Calculated properties

Formula	System	Method	Remark	Mean static permittivity	Static permittivity along a	Static permittivity along b	Static permittivity along c
perovskite (BaTiO₃)_8 cell with 1 O missing and In occupying 2 of the Ti positions	lowest arrangement found, stress-free, space group P1, pseudocubic axes a ≤ b ≤ c, single domain at 0 K and fixed strain	DFT (PBEsol)	the same calculation in r2SCAN+rVV10 missed its lab check; the cell is polar, so this may be a frozen ferroelectric's response	32.0	31.1	31.2	33.7